Calculated properties

[DFT-LDA] Ruddlesden-Popper Sr4Ti3O10 with 2 La for Sr and 2 Na for Sr in 2 formula units, lowest arrangement found, stress-free, space group Pc, the ideal Ruddlesden-Popper cell's axes a ≤ b, single domain at 0 K and fixed strain (remark: the same calculation in r2SCAN+rVV10 missed its lab check; the Ruddlesden-Popper cell can't hold tilts that may lower it; the cell is polar, so this may be a frozen ferroelectric's response; its symmetry isn't settled): mean static permittivity = 66.8, static permittivity along a = 89.9, static permittivity along b = 89.9, static permittivity along c = 20.6